r2SCAN+rVV10 gives Zn3CoTe4 (P-43m) a highest magnetic moment on any atom of 2.31 Bohr magnetons, a μ_0M_s of 0.00 T and an energy by which FM order is favored over the best competing order of -42 meV per magnetic atom.